Computed values

We ran PBEsol on Ba₃GeO (Imma) (remark: without LO-TO splitting) and found that its highest-frequency Γ mode without LO–TO splitting is 304 cm⁻¹.
We ran PET-OMat-S (machine-learned potential) on BiO₆SbSr (P312) (ε_[112̄0] = +1.5%, uniaxial) and found that its strain energy is 1.415 meV per atom and its applied uniaxial stress (σ > 0 for tension) is 1.925 GPa.
We ran PBEsol on CaINSr (P6₃mc) and found that its theoretical bandgap energy is 2.12 eV.
When FeCo2Sn4 (I4/mmm) is calculated with optB88-vdW, the theoretical bandgap energy is 0.00 eV.
When intermetallic MgHfIrAl (F4̄3m) is calculated with MS0, the formation energy per atom is -0.54 eV atom⁻¹.
When orthorhombic tungsten phosphide ((001) biaxial strain, ε = +4.5%) is calculated with r2SCAN, the d_max from W to its first coordination shell is 2.574 Å and the strain component in the direction normal to (001) is -3.428 %.
When YScSn2 (Pm) is calculated with PBEsol, the average DOS within approximately ±0.4 eV of the Fermi level is 0.591 states/eV per atom.
When intermetallic Ti₆Nb₂Pd₃Pt (I4mm) is calculated with PET-OMAD-S (machine-learned potential), the V/N is 15.7 Å3/atom.
When LiCaRuGa3 (R3m) (+1.5% biaxial strain in the (0001) plane) is calculated with r2SCAN, the a-axis length is 5.525 Å, the cell length c is 12.18 Å, the volumetric mass density is 5.529 g/cm^3, the mean NN distance is 2.697 Å, the shortest Ca–neighbor distance in the first coordination shell is 3.045 Å and the d_max from Ca to its first coordination shell is 3.306 Å.
When ordered Ge₀.₂Si₀.₈C (Imm2) is calculated with LDA (remark: doubtful: it includes the strain energy of another functional's geometry), the formation energy per atom is -0.13 eV atom⁻¹.
When TlGa₃Al₂As₆ (thallium gallium aluminum arsenide) (P3m1) is calculated with PBEsol, the formation energy per atom is -0.24 eV atom⁻¹.
When Ba₃NiO₄ (barium nickel oxide) (R3̄c) is calculated with HSE06, the theoretical bandgap energy is 3.53 eV.
We ran N12-SX on rock-salt MgSe (Fm-3m) and found that its theoretical bandgap energy is 2.74 eV. As measured, MgSe (zinc blende, F-43m) has a band gap of 4.05 eV (300 K).
We ran r2SCAN on Sn2O3 (P21/c) and found that its direction-averaged optical dielectric constant is 5.762 and its orientationally averaged refractive index in the long-wavelength limit is 2.400.
When intermetallic AuPt₂Zn (P4/mmm) is calculated with PBEsol, the bulk modulus B_0 is 214 GPa.
When Ca3Hf2O7 (I4/mmm) is calculated with WC, the hole conductivity effective mass (directional harmonic mean) is 1.323 m0.
We ran vdW-DF-cx on CaPdF6 (Fm-3m) (+2% biaxial strain in the (111) plane) and found that its theoretical minimum direct band gap is 1.830 eV.
When TiV4W (F-43m) (+1% biaxial strain in the (001) plane) is calculated with r2SCAN, the lowest q = 0 optical phonon frequency ν_opt (minus sign if imaginary) is 118.7 cm⁻¹.
We ran PET-OMat-S (machine-learned potential) on IrPtNi₂Ge₂ (iridium platinum nickel germanide) (P4mm) and found that its C44 is 49.68 GPa, its isotropic Poisson ratio (VRH) is 0.371, its longitudinal sound velocity v_l (polycrystalline) is 4.575 km/s, its shear sound speed (polycrystalline) is 2.070 km/s and its elastic Debye temperature θ_D is 290.7 K.
When intermetallic CoPt (Pmma) is calculated with HSEsol (remark: not the ground state), the theoretical bandgap energy is 0.00 eV. Measurements on CoPt (phase not stated) find a band gap of 0 eV (metallic, no gap).
We ran PBEsol+SOC on LaGaSe₂ (lanthanum gallium selenide) (Pm) (remark: doubtful: the gap is so narrow that the bands may be inverted) and found that its hole conductivity effective mass (directional harmonic mean) is 0.314 m0.
We ran r2SCAN on intermetallic MoRu₄Co (R3) ((0001) biaxial strain, ε = +0.8%) and found that its average DOS within approximately ±0.2 eV of the Fermi level is 1.168 states/eV per atom, its strain energy is 3.020 meV per atom and its mean biaxial stress (tension positive) is 4.478 GPa.
When AsBi₂SbSe₂Te₄ (Pm) is calculated with LDA (remark: doubtful: it includes the strain energy of another functional's geometry), the mixing enthalpy with respect to P2/m BiSbSeTe₂ and P2/m BiAsSeTe₂ is -0.154 meV per atom.
When ordered W₀.₂₅Mo₀.₇₅S₂ (P6̄m2) (+1.12% shear, axes [11̄00] and [0001]) is calculated with PET-OMAD-S+D3(BJ) (machine-learned potential), the strain energy is 0.160 meV per atom and the τ is 0.286 GPa.
When intermetallic ZrAg₅Ga (P4/mmm) is calculated with optB88-vdW, the average DOS within approximately ±0.2 eV of the Fermi level is 0.825 states/eV per atom.
We ran r2SCAN on AlAsBGaInN₃ (P1) and found that its V/N is 12.6 Å3/atom.
When K₄GaBr₅ (potassium gallium bromide) (I4) (+3% biaxial (001) strain at constant perpendicular cell length) is calculated with LDA, the theoretical bandgap energy is 3.15 eV.
When intermetallic Ca₂MgNi₂ (Immm) is calculated with PBEsol+DMFT, the largest paramagnetic-state d-shell local moment at long times is 0.032 μB, the maximum instantaneous local moment of a d shell is 0.869 μB and the quasiparticle mass enhancement 1/Z is 1.154.
We ran r2SCAN+SOC on TaGa2Al3 (P-4m2) and found that its theoretical bandgap energy is 0.00 eV.
When HfSnPtS6 (P3m1) is calculated with r2SCAN (remark: doubtful: it includes the strain energy of another functional's geometry), the formation energy per atom is -0.93 eV atom⁻¹.
We ran rVV10 on S₄Se₂TiV₂ (P3̄m1) (constrained to the TiSn₂S₄Se₂ lattice) and found that its lowest q = 0 optical phonon frequency ν_opt (minus sign if imaginary) is -98.83 cm⁻¹.
When intermetallic YZn₂Ga₂ (I4/mmm) is calculated with r2SCAN, the average DOS within approximately ±0.2 eV of the Fermi level is 0.239 states/eV per atom.